First-principles data

| Formula | System | Functional | Remark | Isotropic ²⁷Al hyperfine coupling a [MHz] | Axial ²⁷Al hyperfine coupling b (A∥ = a + 2b) [MHz] |
|---|---|---|---|---|---|
| α-Al2O3 | Zr_Al–Y_Al complex, charge -1, spin 1, about C1 symmetry, nucleus: Al with 6 O at 1.73 to 2.05 Å, 3.64 Å from the atom with the most spin | DD-PBE0 on HSE06 geometries | the isotropic part lacks core polarization | 9.42 | 0.68 |
| aluminum nitride (AlN) | Ga_Al–C_N complex, charge 0, spin 1/2, about C1 symmetry, nucleus: Al with 3 N at 1.87 to 1.92 Å and 1 C at 1.95 Å, 1.95 Å from the atom with the most spin | PBEsol on HSE06 geometries | the isotropic part lacks core polarization | -2.81 | 6.05 |